Computed values

compound	case	method	remark	thermodynamic energy threshold E_thr at 0 K [eV]
dissociative electron ionisation of isolated CH2SiH3 to SiH3CH⁺ + H + 2e⁻ (cation rearranged)	parent molecule: silylmethyl radical	B2GP-PLYP-D3(BJ)//ωB97X-D3(BJ)	not checked against measurements	10.95
the gas-phase dissociative ionization e⁻ + HCS → CS + H⁺ + 2 e⁻	-	B2GP-PLYP-D3(BJ)//ωB97X-D3(BJ)	not checked against measurements	15.75
the gas-phase dissociative electron attachment e⁻ + Si2H5(NiPr2) → SiH3SiH2N(CH(CH3)2)CHCH3 + CH3⁻	parent molecule: (diisopropylamino)disilane	r²SCAN-D4//ωB97X-D3(BJ)	not checked against measurements	3.14
gas-phase ion-pair formation e⁻ + Si(nPr)F3 → SiF3⁻ + nPr⁺ (rearranged) + e⁻	-	r²SCAN-D4//ωB97X-D3(BJ)	not checked against measurements	8.95